Compound; Symmetry; Case; Functional; Remark; Result
Li2Sr2Mg2O5; P-3m1; -; MACE-MPA-0 (machine-learned potential); without LO-TO splitting; ω_max(Γ) 573 cm-1
Fe9PtSn2; Cmmm; +3.6% uniaxial strain along [100], other dimensions held; GGA-PBEsol; doubtful; strain energy 12.97 meV per atom
Ti4AgCu3; Amm2; +1% (001) biaxial strain; PET-MAD-S 1.6 (machine-learned potential); -; "strain energy 1.411 meV per atom; mean in-plane normal stress in the tension-positive convention 1.519 GPa"
beta-Fe2PO5; -; -2% (001) biaxial strain; GGA-PBEsol; -; lattice strain perpendicular to the (001) planes 2.449 %